DFT results

quadruple perovskite YCu<sub>3</sub>Co<sub>4</sub>O<sub>12</sub> / r2SCAN meta-GGA / bulk modulus B<sub>0</sub> 252 GPa
GaAsO3 (space group P-1) / r2SCAN+rVV10 / bulk modulus B<sub>0</sub> 22 GPa
potassium sodium magnesium telluride (KNaMgTe<sub>2</sub>) (space group No. 57) / DFT (PBE) / bulk modulus B<sub>0</sub> 17 GPa
potassium molybdenum oxide (KMoO<sub>3</sub>) (space group No. 221) / r2SCAN+U / bulk modulus B<sub>0</sub> 198 GPa
MgGaO(PO4) (space group C2/m) / r2SCAN meta-GGA / bulk modulus B<sub>0</sub> 92 GPa
ScZr6In (space group P-6m2) / r2SCAN meta-GGA / bulk modulus B<sub>0</sub> 91 GPa
thallium calcium oxide (Tl<sub>2</sub>Ca<sub>2</sub>O<sub>5</sub>) (space group No. 63) / r2SCAN meta-GGA / bulk modulus B<sub>0</sub> 120 GPa
TlCdSbTe<sub>3</sub> (space group No. 9) / r2SCAN+rVV10 / bulk modulus B<sub>0</sub> 22 GPa